Calculated properties

Within r2SCAN+SOC, V5Fe6Zn in Immm, orthorhombic is found to have a magnetic anisotropy constant of 0.039 MJ/m³ and a magnetic anisotropy energy of 0.0034 meV per magnetic atom. the Y5Ge3/AlGaN2(000-1) interface was studied in r²SCAN, where its interface energy equals 0.21 J/m². Free holes in Y4Hf3O12 in P-1, triclinic was studied in r2SCAN+SOC (remark: The holes are so heavy that they may hop rather than move in bands, which the calculation assumes), where its highest power factor over relaxation time (300 K) equals 7.1 ×10¹⁰ W/(m K² s) and its highest power factor over relaxation time (600 K) equals 8.7 ×10¹⁰ W/(m K² s). Within r2SCAN with HSE06 band edges, Ta at the Zr position in BaZr2F10 in C2/c, monoclinic (in the growth that favours it most) is found to have a formation energy with Fermi level at valence band top (charge +1) of -5.56 eV, a formation energy with Fermi level at valence band top (charge 0) of 0.92 eV and a formation energy with Fermi level at valence band top (charge -1) of 8.88 eV.